Ge at the Σ11 (113)[1-10] symmetric tilt grain boundary in fcc Rh, substituting on the most compressed Rh site, one solute atom per 0.84 nm² / DFT-r2SCAN (remark: this method missed its lab check) / energy change on moving the solute from a substitutional site in bulk Rh to the segregation site: 0.00 eV